cubic NiSi2(111)/rhombohedral AlF3(10-11) by r2SCAN+rVV10 => smallest cross-interface atomic separation 1.80 Å, interface dipole (ID) -2.52 eV
Nb3Ge on H-terminated diamond(111) by DFT-r2SCAN => interfacial energy σ 0.79 J m⁻²
hexagonal YSi2(10-10)/monoclinic TiS3(001) by r2SCAN+rVV10 => smallest cross-interface atomic separation 3.07 Å, interface dipole (ID) -0.33 eV
SiO2/Si(111), slab 3 of 3 by r2SCAN+rVV10 (remark: an idealized interface; not checked against measurements) => clamped-ion interfacial 1/C 4.7 m²/F, clamped-ion equivalent oxide thickness change ΔEOT 1.6 Å
tetragonal copper indium diselenide (CuInSe2) (I-42d) by dielectric-dependent hybrid r2SCAN => calculated SOC-corrected band gap 0.80 eV [experiment: band gap = 1.04 eV (chalcopyrite)]
Zn in place of Ga at the interface of Pd(001) on GaAs(001), 1.56×10¹⁴ per cm² by DFT-r2SCAN (remark: the reference site may not be converged; an idealized interface; this method failed its lab check on Si and Ge) => segregation energy from bulk GaAs -0.45 eV
trigonal La2O3(0001)/orthorhombic ScAlN2(010) [wurtzite (10-10)] by r2SCAN+rVV10 => work of separation W_sep 1.68 J m⁻², smallest cross-interface atomic separation 2.01 Å, interface dipole (ID) 0.32 eV
AlTi on top of HfO2 by DFT-r2SCAN (remark: a learned potential made the glass; this method failed a lab check: effective work function on HfO₂) => gate electrode EWF 3.602 eV
Ir(111)/CeO2(111) (fluorite structure) stack by r2SCAN+rVV10 with HSE06 band edges => barrier height Φ_Bn 0.92 eV
cubic LaPd3(110)/cubic ZnS(110) by r2SCAN+rVV10 => smallest cross-interface atomic separation 2.34 Å, interface dipole (ID) -0.73 eV
Hg0.5625Cd0.4375Se/ZnSe0.0625Te0.9375 heterojunction grown on GaSb(110) by HSE06 + SOC => conduction band step from the first layer to the second layer 1.765 eV, valence band step from the second layer to the first layer -0.338 eV, calculated bandgap of the first layer 0.401 eV, calculated bandgap of the second layer 1.829 eV
Y0.9Si0.1O1.55/1L-MoS2 interface by DFT-r2SCAN (remark: a learned potential made the glass; this method failed its lab check) => mass density of the insulator 4.807 g cm⁻³, ion-clamped dielectric constant of the insulator 3.648